DFT results

r2SCAN+U+rVV10 gives Yb2Cu3(TeO3)4Cl4 in P-1, No. 2 a number of electrons in occupied 5s states per Te atom of 1.4, a tellurium 5s band centre (filled states only, valence band top at zero) of -8.38 eV, a number of electrons in occupied 5p states per Te atom of 1.9, a tellurium 5p band centre (filled states only, valence band top at zero) of -4.28 eV, a number of electrons in occupied 3p states per Cl atom of 5.5 and a chlorine 3p band centre (filled states only, valence band top at zero) of -1.79 eV.
r2SCAN gives Cr2Pd2C in R-3m, No. 166 a number of electrons in occupied 3d states per Cr atom of 5.0, an occupied Cr 3d band center relative to the Fermi level of -2.68 eV, a number of electrons in occupied 4d states per Pd atom of 9.3, an occupied Pd 4d band center relative to the Fermi level of -2.83 eV, a number of electrons in occupied 2p states per C atom of 3.3 and an occupied C 2p band center relative to the Fermi level of -4.97 eV.
r2SCAN predicts that ZnAl4As4Se in R3m, No. 160 has a bulk modulus B of 73 GPa.
r2SCAN gives CaScPt2 in P4/mmm, No. 123 an atomic volume of 19.3 Å³ per atom.